ωB97M-V//ωB97X-D3(BJ) gives the gas-phase ion-pair formation e⁻ + C5F12 → n-C4F9⁻ + CF3⁺ + e⁻ (parent molecule: perfluoropentane) (remark: not checked against measurements) a thermochemical threshold Eth(0 K) of 10.70 eV.
CCSD(T)//ωB97X-D3(BJ) predicts that the gas-phase dissociative ionization e⁻ + SiCl3(OMe) → SiCl3 + OCH3⁺ (rearranged) + 2 e⁻ (remark: not checked against measurements) has a thermochemical threshold Eth(0 K) of 12.27 eV.
ωB97M-V//ωB97X-D3(BJ) predicts that the gas-phase reaction e + C6F12O → C2F5⁺ + (CF3)2CFCO + 2e (parent molecule: perfluoro(2-methyl-3-pentanone)) has a thermochemical threshold Eth(0 K) of 12.48 eV.
ωB97M-V//ωB97X-D3(BJ) predicts that the gas-phase dissociative ionization e⁻ + SnMe(SiH3) → SnMe + SiH3⁺ + 2 e⁻ (remark: not checked against measurements) has a thermochemical threshold Eth(0 K) of 10.17 eV.
B2GP-PLYP-D3(BJ)//ωB97X-D3(BJ) gives the gas-phase dissociative electron attachment e⁻ + Zn(NCO)2 → Zn(NCO) + NCO⁻ (remark: not checked against measurements) a thermochemical threshold Eth(0 K) of 0.89 eV.
ωB97M-V//ωB97X-D3(BJ) predicts that the ZrF3(PH3) + F⁻ channel of DEA to gaseous ZrF4(PH3) (remark: not checked against measurements) has a thermochemical threshold Eth(0 K) of 3.38 eV.
r2SCAN-D4//ωB97X-D3(BJ) gives dissociative electron attachment to gas-phase Sb(CF3)2 forming CF3⁻ and Sb(CF3) (remark: not checked against measurements) a thermochemical threshold Eth(0 K) of 0.54 eV.
B2GP-PLYP-D3(BJ)//ωB97X-D3(BJ) predicts that the gas-phase reaction e + CH2Br → CHBr + H⁺ + 2e (remark: not checked against measurements; a ground state's spin is unsure) has a thermochemical threshold Eth(0 K) of 17.98 eV.